## Cs2RbNp2O7 [P21]
r2SCAN results
net magnetic moment: 0.00 μB/atom

## monoclinic Ba6I3IrTe2 [C2/m, No. 12]
r2SCAN+rVV10 results
net magnetic moment: 0.00 μB/atom

## tetragonal BaSr3Zn2 [P4mm, No. 99]
r2SCAN results
net magnetic moment: 0.02 μB/atom

## Ba3CaZn2 [P4/mmm]
r2SCAN results
net magnetic moment: 0.00 μB/atom

## rhombohedral S3Sr4 [R-3m, No. 166]
r2SCAN+rVV10 results
net magnetic moment: 0.01 μB/atom

## monoclinic Cr3Pd2 [C2/m, No. 12]
r2SCAN results
net magnetic moment: 0.00 μB/atom

## orthorhombic BiO12W4 [Fmmm, No. 69]
r2SCAN+U results
net magnetic moment: 0.00 μB/atom

## triclinic Cl8Fe2Os [P-1, No. 2]
r2SCAN+U+rVV10 results
net magnetic moment: 0.00 μB/atom

## monoclinic N4PaSr4 [C2/m, No. 12]
r2SCAN+rVV10 results
net magnetic moment: 0.00 μB/atom

## Cu3TiO4 [C2/m]
r2SCAN+U results
net magnetic moment: 0.00 μB/atom

## orthorhombic CaO10V4 [Pmm2, No. 25]
r2SCAN results
net magnetic moment: 0.13 μB/atom

## triclinic CMnO5 [P1, No. 1]
r2SCAN+U+rVV10 results
net magnetic moment: 0.43 μB/atom